formula  space group  theory  result
SrCaNi(PO4)2  P-1  r2SCAN+U  free path beyond which half of the heat is carried at 300 K by the Boltzmann equation in r2SCAN+U 17.3 nm; share of the heat-carrying phonons' scattering that is by four-phonon collisions at 300 K by the Boltzmann equation in r2SCAN+U 12.0 %
Ca2Mn3O8  C2/m  r2SCAN+U  free path beyond which half of the heat is carried at 300 K by the Boltzmann equation in r2SCAN+U 65.3 nm; share of the heat-carrying phonons' scattering that is by four-phonon collisions at 300 K by the Boltzmann equation in r2SCAN+U 2.6 %
AgCuF₄  #14  r2SCAN+U  free path beyond which half of the heat is carried at 300 K by the Boltzmann equation in r2SCAN+U 9.0 nm; share of the heat-carrying phonons' scattering that is by four-phonon collisions at 300 K by the Boltzmann equation in r2SCAN+U 15.9 %
mercury ferrite  #227  r2SCAN+U  free path beyond which half of the heat is carried at 300 K by the Boltzmann equation in r2SCAN+U 7.3 nm; share of the heat-carrying phonons' scattering that is by four-phonon collisions at 300 K by the Boltzmann equation in r2SCAN+U 8.8 %; rise in the lattice thermal conductivity in r2SCAN+U at 300 K with one isotope of each element 0.3 %
double perovskite Dy₂NiMnO₆  -  r2SCAN+U  free path beyond which half of the heat is carried at 300 K by the Boltzmann equation in r2SCAN+U 73.5 nm; share of the heat-carrying phonons' scattering that is by four-phonon collisions at 300 K by the Boltzmann equation in r2SCAN+U 5.0 %
zinc iron oxide  #74  r2SCAN+U  free path beyond which half of the heat is carried at 300 K by the Boltzmann equation in r2SCAN+U 116.5 nm; share of the heat-carrying phonons' scattering that is by four-phonon collisions at 300 K by the Boltzmann equation in r2SCAN+U 6.3 %; share of the lattice thermal conductivity in r2SCAN+U at 300 K that is left in grains of 50 nm 39.4 %
double perovskite NiMnSc₂O₆  -  r2SCAN+U  free path beyond which half of the heat is carried at 300 K by the Boltzmann equation in r2SCAN+U 20.4 nm; share of the heat-carrying phonons' scattering that is by four-phonon collisions at 300 K by the Boltzmann equation in r2SCAN+U 13.8 %
nickelous sulfate  #63  r2SCAN+U  free path beyond which half of the heat is carried at 300 K by the Boltzmann equation in r2SCAN+U 26.9 nm; share of the heat-carrying phonons' scattering that is by four-phonon collisions at 300 K by the Boltzmann equation in r2SCAN+U 7.4 %; rise in the lattice thermal conductivity in r2SCAN+U at 300 K with one isotope of each element 1.82 %
Mg₃VO₄  #13  r2SCAN+U  free path beyond which half of the heat is carried at 300 K by the Boltzmann equation in r2SCAN+U 43.6 nm; share of the heat-carrying phonons' scattering that is by four-phonon collisions at 300 K by the Boltzmann equation in r2SCAN+U 5.7 %
Y₂Cu₂O₅  #62  r2SCAN+U  free path beyond which half of the heat is carried at 300 K by the Boltzmann equation in r2SCAN+U 76.4 nm; share of the heat-carrying phonons' scattering that is by four-phonon collisions at 300 K by the Boltzmann equation in r2SCAN+U 4.5 %
ordered inverse spinel manganese orthotitanate  -  r2SCAN+U  free path beyond which half of the heat is carried at 300 K by the Boltzmann equation in r2SCAN+U 92.6 nm; share of the heat-carrying phonons' scattering that is by four-phonon collisions at 300 K by the Boltzmann equation in r2SCAN+U 6.1 %
orthorhombic gallium iron oxide  -  r2SCAN+U  free path beyond which half of the heat is carried at 300 K by the Boltzmann equation in r2SCAN+U 34.1 nm; share of the heat-carrying phonons' scattering that is by four-phonon collisions at 300 K by the Boltzmann equation in r2SCAN+U 9.2 %